wurtzite-structure Ga$_{0.75}$Sc$_{0.25}$N with 12.5% of its cation sites occupied by Lu, stress-free, one quasi-random Ga30Sc12Lu6N48 cell, single domain
functional: DFT-PBEsol
remark: not checked against measurements
e$_{33}$: 2.22 C m⁻²
e$_{31}$: -0.61 C m⁻²
e$_{15}$: -0.23 C m⁻²
effective piezoelectric stress coefficient e$_{31}$,f of a clamped film: -2.04 C m⁻²

the gas-phase dissociation SiCl3(O2CH) → SiCl3 + O2CH
functional: ωB97M-V//ωB97X-D3(BJ)
remark: not checked against measurements
BDE at 0 K: 5.12 eV

SiFI3(a) → SiFI2(a) + I(a) on the Si-terminated (10-12) face of NbSi2
functional: rev-vdW-DF2
remark: not checked against measurements
energy of reaction with all species adsorbed separately: -1.64 eV

amorphous HfO2 with 6.7 OH per nm², reaction O-H* + Si(nPr)(OMe)3 → O-Si(nPr)(OMe)2* + MeOH (Si(nPr)(OMe)3 = trimethoxy(propyl)silane), 1.19 nm² cell, gas at 10 Pa
functional: transition-state theory on rev-vdW-DF2//r²SCAN+rVV10
remark: this method missed its lab check on sticking probabilities; one patch of a glass that a learned potential made
activation energy for reaction out of the adsorbed state from the Arrhenius equation at 250 °C: 0.48 eV
decadic logarithm of the rate coefficient in s⁻¹ for reaction out of the adsorbed state at 250 °C: 6.2
decadic logarithm of the reaction probability per incident molecule at 250 °C: -4.1

the gas-phase dissociative ionization e⁻ + CI3 → CI2 + I⁺ + 2 e⁻
functional: r²SCAN-D4//ωB97X-D3(BJ)
remark: not checked against measurements
thermodynamic threshold (T = 0 K): 12.34 eV

near-interface oxygen vacancy in a-SiO$_2$/a-InGaZnO$_4$, 3.0 Å into the amorphous SiO2 from interface 2, at a site bonded to 2 Si
functional: DFT-HSE06
remark: one site in one model
total spin moment in charge state +1: 1 Bohr magnetons
shortest Si···Si separation across the vacancy, charge state +1: 4.57 angstrom
max. Hirshfeld spin per atom (Si, q = +1): 0.64 Bohr magnetons

W3 cluster on defective freestanding 1L-MoS$_2$, with 1 of every 16 top-face S atoms missing, lowest form found, unreacted with the surface
functional: rev-vdW-DF2
remark: the same calculation in r2SCAN+rVV10 missed its lab check; each separated part has a vacancy of its own; rests on an intact structure that is metastable against reacting with the surface; the flat form isn't level
average adatom–adatom binding energy per atom of the cluster, isolated-adatom reference (positive = attractive): 0.50 eV
single-atom removal energy, referenced to an isolated adatom on the surface: 0.85 eV

deposition of ruthenium on Ru(0001) by thermal ALD cycles of Ru(p-cymene)(C(CH2)3)/(CH3)2NNH2, doses: 10 Pa for 2 s then 100 Pa for 10 s, with 5 s purges, cymene: p-cymene, tmm: trimethylenemethane
functional: a mean-field microkinetic model on rev-vdW-DF2 (worse than guessing on published processes)
remark: this model missed its lab check; the model has no sink for the precursor's carbon, so any that stays limits growth; no growth of Ru, with solid C favoured; that may be false, as this functional puts deposition too far uphill
net number of Ru atoms deposited per unit area per cycle at 100 °C: 0.00 atoms/nm²
net number of Ru atoms deposited per unit area per cycle at 200 °C: 0.00 atoms/nm²
net number of Ru atoms deposited per unit area per cycle at 300 °C: 0.00 atoms/nm²
net number of Ru atoms deposited per unit area per cycle at 400 °C: 0.00 atoms/nm²

gas-phase DEA reaction CFI$_3$ + e⁻ → CI$_3$ + F⁻
functional: ωB97M-V//ωB97X-D3(BJ)
remark: not checked against measurements
thermodynamic threshold (T = 0 K): 0.94 eV

Mg at the Σ7 (321)/[-111] symmetric tilt GB in bcc Mo, one solute atom per 0.93 nm²
functional: DFT-r2SCAN
remark: not checked against measurements
FS segregation energy with the solute in its most stable site on either fracture surface, substitutional site in bulk Mo as zero (negative = bound): -1.80 eV

amorphous InGaZnO4 of low density (4.75 g/cm³), O vacancy (charge +1; the missing O was bonded to 1 Ga and 2 Zn; nearest metals Ga at 1.8 Å, Zn at 2.6 Å, Zn at 2.8 Å, In at 3.0 Å and Ga at 3.7 Å)
functional: DFT-HSE06
remark: not checked against measurements; a learned potential made the glass
ΔE vs. the mean of the q+1 and q−1 charge states (state q never stable if ΔE > 0): 0.25 eV

α-quartz SiO2(0001) with 9.7 geminal silanols per nm², etch step (*O)2SiF2 + CF2(g) → (*O)SiF2-CF2-*O (CF2 inserting into the Si-O back bond), 1.44 nm² cell
functional: HSE06-D3(BJ)//r²SCAN+rVV10
remark: not checked against measurements
adsorption energy ΔE$_{ads}$ of the unreacted species (more negative = more strongly bound): -0.45 eV
energy of the product state with respect to the non-interacting reactants: -0.31 eV
reaction energy from separated reactants to product at the most favorable site found: -0.67 eV

the gas-phase silylation SiBr4 + SiH4 → SiH3SiBr3 + HBr
functional: CCSD(T)//ωB97X-D3(BJ)
remark: not checked against measurements; its basis overbinds saddles with such heavy atoms, so the barrier is probably too low
enthalpy of activation at 298 K (singlet pathway, from separated reactants): 255.9 kJ mol⁻¹

cobalt disilicide (CoSi$_2$) (Fm-3m, #225), freestanding 0.75 nm (110) film, 4 atomic layers, with 5 Cl atoms/nm² adsorbed in an ordered layer on the top face
functional: DFT-r2SCAN
relaxed interlayer spacing d_1,2 (layers numbered from the top): 1.799 angstrom
relaxed interlayer spacing d_2,3 (layers numbered from the top): 1.903 angstrom
relaxed interlayer spacing d_3,4 (layers numbered from the top): 1.841 angstrom

gaseous Ti(O)H⁻, triplet, anion of: hydridooxotitanium
functional: r²SCAN-D4//ωB97X-D3(BJ)
remark: the singlet is spin-contaminated, so the true gap is probably about twice this
triplet-to-singlet electronic energy change: 0.12 eV

otherwise H-covered Si(001)-2×1, with one P atom in the nearest like top site that isn't bonded to the site, reaction Si2H6(g) → SiH3* + SiH3* (dissociative adsorption) at the two atoms of one dimer (bare Si and bare Si), no H on P, 2.36 nm² cell
functional: HSE06-D3(BJ)//r²SCAN+rVV10
remark: not checked against measurements
E$_{ads}$ of the unreacted molecule (negative = bound): -0.65 eV
overall reaction energy, from the separated reactants to the product: -2.89 eV

amorphous Al2O3 on amorphous SiO2, O atom (bonded to 3 Al at 1.79 to 1.90 Å; 3.4 Å from the defect's centre; 3.8 Å into the amorphous Al2O3 from the interface) at an O vacancy (charge +2; 4.4 Å into the amorphous Al2O3 from the interface) in a stack
functional: PBEsol ΔSCF on HSE06 geometries
remark: atoms' shifts narrowly missed their lab check; one small model of the interface; includes a wider rearrangement of the stack
O 1s XPS peak shift toward higher binding energy from the average position inside the amorphous Al$_2$O$_3$ before the defect is introduced: 1.10 eV
initial-state contribution to the O 1s core-level shift relative to the mean line position inside defect-free amorphous Al$_2$O$_3$: 1.19 eV
screening contribution to the O 1s binding-energy shift with respect to the average inside the a-Al$_2$O$_3$ without the defect: -0.09 eV

gaseous InH3(OH2)⁻, doublet, in loosely held pieces, anion of: aquatrihydridoindium
functional: ωB97X-D3(BJ)
ZPVE: 1.085 eV
harmonic wavenumber of the lowest-frequency vibration: 91 cm^-1
highest harmonic frequency: 3786 cm^-1

reaction Pt(MeCp)(CH3)3(g) + H2(g) → Pt(s) + cyclo[C(CH2)CHCHCHCH](g) + 3 CH4(g)
functional: optB88-vdW//rev-vdW-DF2
remark: this method missed its lab check, putting depositions too far uphill
ΔE$_{rxn}$ (electronic): -1.98 eV
ΔG at 200 °C with each gas at 1 bar: -3.19 eV
ΔG at 300 °C with each gas at 1 bar: -3.44 eV
ΔG at 400 °C with each gas at 1 bar: -3.68 eV

zinc-blende ZnSe (F-43m), vacancy of Se next to interstitial H, charge +1, C2v symmetry
functional: DFT-r2SCAN
⟨d(H–Zn)⟩ (defect H, 2 neighbors, 64-site cell, 1 k-point): 1.781 angstrom
net integrated spin magnetization: 0 Bohr magnetons

splitting of RhCl(CO)* into RhCl* + CO* on the mixed aluminum/rhodium-terminated RhAl(110) surface
functional: harmonic transition-state theory on optB88-vdW//rev-vdW-DF2
remark: the same calculation in rev-vdW-DF2 missed its lab check on barriers
log10 k$_{fwd}$ (s⁻¹) at 200 °C: 3.6
log10 k$_{fwd}$ (s⁻¹) at 300 °C: 5.3
log10 k$_{fwd}$ (s⁻¹) at 400 °C: 6.4
log₁₀(k_−1/s⁻¹), reverse step, per site with θ = 1 for each reacting adsorbate, T = 300 °C: 9.7

interstitial W in amorphous Ta$_{50}$C$_{25}$N$_{25}$, relaxed from the largest voids, mean over sites
functional: RPBE on r²SCAN geometries
remark: the same calculation in r2SCAN missed its lab check; a learned potential made the glass; the glass settled further at some sites; single hops understate the barrier to diffusion
lowest hopping barrier (single jump): 2.22 eV
E$_{sol}$(TS) of the lowest-barrier hop, ref. bulk W: 3.02 eV

the reaction BI3* → BI2* + I* on Cu(111)
functional: rev-vdW-DF2
remark: this method missed its lab check
reaction barrier measured from the adsorbed reactant: 0.01 eV
transition-state energy relative to the gas-phase reactant: -1.91 eV

gaseous MoCl5(NCO)⁺, doublet, rearranged, cation of: pentachloro(isocyanato)molybdenum
functional: ωB97X-D3(BJ)
minimum Mo-Cl distance: 2.181 angstrom
interatomic distance d(Mo-N): 1.847 angstrom